Calculated properties

At the anisotropic Eliashberg theory in r2SCAN level, Sc2CuSi3 in Fmmm shows a Tc (anisotropic Eliashberg, r2SCAN, any SOC correction included) of 0.0 K.

According to r2SCAN+rVV10, Na2Tl3Cd2Te5 in C2/m has a modulus of rigidity of 10 GPa and an elastic modulus of 26 GPa.

According to r2SCANh, tetragonal ordered ZnSn0.5Ge0.5P2 in I-4, tetragonal has a computed direct band gap of 2.11 eV, a computed band gap including spin-orbit coupling of 1.91 eV, a density of 4.37 g/cm³ and a ΔE vs. competing phases of 7 meV per atom.

According to r2SCAN+U, murdochite-type Ni6MnO8 has a Λ50 (r2SCAN+U phonon BTE, 300 K) of 121.8 nm and a 4-phonon to total scattering rate ratio τ_4ph⁻¹/τ_tot⁻¹ for heat-carrying modes (phonon BTE, r2SCAN+U, 300 K) of 4.6 %.

According to r2SCAN+U+rVV10, monoclinic AlCrCl6 in C2, monoclinic has a computed direct band gap of 2.90 eV.

According to strained cells' levels (r2SCAN, without spin-orbit coupling), Ag2PdO2 in Immm has a DP constant for holes of 2.4 eV.

At the DFT-r2SCAN level, tetragonal MnAl4 in I4/m, tetragonal shows an average Al 2p3/2 screening shift of 0.05 eV.

According to Boltzmann equation in r2SCAN+rVV10, 3R-zirconium(II) chloride has a wave-like tunneling fraction of the lattice thermal conductivity at 300 K from the Boltzmann transport equation with r2SCAN of 0.11 %, a κph anisotropy ratio (max/min, 300 K, r2SCAN-BTE) of 19.66, a minimum over directions of the lattice thermal conductivity κl at 300 K from r2SCAN Boltzmann transport of 1.89 W/m·K, a mean relative phonon linewidth at 300 K (BTE, r2SCAN) of 0.37 % and a Tr(κL)/3 at 300 K from DFT (r2SCAN) and the Boltzmann transport equation of 25.36 W/m·K.

At the r2SCAN+rVV10 level, trigonal ScHf2N3 in P-3m1, trigonal shows a bulk modulus of 261 GPa.

At the r2SCAN with the coupling to phonons level, orthorhombic CaCu6In6 in Immm, orthorhombic shows a γ (r2SCAN, with SOC correction if any) of 11.96 mJ/(mol K²).

According to DFT-r2SCAN, tetragonal ordered CdSn0.5Si0.5P2(211) surface in I-4, tetragonal has a surface energy of 0.81 J m-2.

According to DFT-r2SCAN, orthorhombic YGe3(111) surface in Cmcm, orthorhombic has a surface energy of 0.98 J m-2.

At the DFT-HSE06 level, monoclinic Hg4CdAs2I4 in P2_1, monoclinic shows a computed direct band gap of 1.63 eV and a computed band gap including spin-orbit coupling of 1.48 eV.

According to r2SCAN+rVV10, PtSnTe in Pca21 has a volume per atom of 23.1 Å3/atom.

At the r2SCAN+rVV10 level, CuCd2GaTe4 in I-4 shows a density of 5.91 g/cm³, a ΔE vs. competing phases of 12 meV per atom and a cohesion energy of 2.89 eV atom⁻¹.

At the DFT-r2SCAN level, CaV4S8 in F-43m shows a formation enthalpy of -1.21 eV atom⁻¹.